{"compound": "Cu2V2O7", "space_group": "Fdd2", "method": "r2SCAN", "rigidity modulus [GPa]": 30, "modulus of elasticity in tension [GPa]": 81}